DFT results

Calculations on an O atom (neighbours Ga at 1.91 Å (which has 3 O), Zn at 1.95 Å (3 O), Zn at 2.06 Å (4 O), Zn at 2.14 Å (4 O); 2.7 Å from the defect) at an O vacancy (charge +1; the missing O was bonded to 2 Ga and 3 Zn; nearest metals Ga at 1.6 Å, Zn at 2.3 Å, Zn at 2.4 Å, Ga at 2.4 Å and Zn at 2.4 Å) in InGaZnO4 (amorphous, low density, 5.53 g/cm³) with LAK on r2SCAN geometries (remark: not checked against measurements; a learned potential made the glass; this form is never the stable one in HSE06) yield a ¹⁷O isotropic hyperfine coupling constant of -89.0 MHz, a smallest-magnitude ¹⁷O A-tensor principal component of -76.0 MHz, a ¹⁷O hyperfine tensor eigenvalue of second-largest magnitude of -76.0 MHz and a ¹⁷O hyperfine coupling Azz (largest-magnitude principal value) of -114 MHz.